GGA-PBEsol run on TaNbSe8I (No. 97) finished: enthalpy of mixing ΔH_mix from the I422 end members Ta2Se8I and Nb2Se8I = 0.189 meV per atom